Crystal	System	Functional	Remark	Result
(2×1) Si(100) with Cl on every dimer atom, one each	etch step (*Si)2GeCl2 + HCl(g) → (*Si)GeCl3 + *SiH (HCl breaking the Ge-Si back bond; once the site has reacted with 1 Cl2; Ge in place of the reacting Si atom), A = 1.18 nm² per surface cell	rev-vdW-DF2//r²SCAN+rVV10	r2SCAN+rVV10 missed its lab check on barriers; a lower path may exist; includes the strain of a crowded layer	forward activation barrier starting from the adsorbed reactant 1.57 eV; ETS − E_separated reactants 1.29 eV; reverse reaction barrier 1.86 eV
α-cristobalite SiO2(101) with 4.9 single silanols per nm²	etch step (*O)3SiF + PF5(g) → (*O)2SiF2 + *OPF4 (PF5 breaking the Si-O back bond), 1.63 nm² cell	RPBE//r²SCAN+rVV10	r2SCAN+rVV10 missed its lab check on barriers	E(TS) − E(adsorbed reactants) 1.81 eV; energy of the transition state with respect to the infinitely separated reactants 1.98 eV; Ea,rev 0.31 eV; overall activation energy (maximum energy increase from any state to any subsequent state) 1.98 eV